{"compound": "(101)-oriented alpha-cristobalite SiO2 with 4.9 Q3 Si-OH surface sites per nm²", "system": "band of the Mo-N stretch of N bonded to two C and Mo (one mode per cell) at the reacting site after the step O-H* + Mo(NtBu)2(NMe2)2 → O-Mo(NtBu)2(NMe2)* + HNMe2, 1.6 nm² supercell", "method": "DFT (PBEsol)", "remark": "not checked against measurements; the product may have lower forms", "infrared band strength per cell for out-of-plane polarisation [km/mol]": 1.1}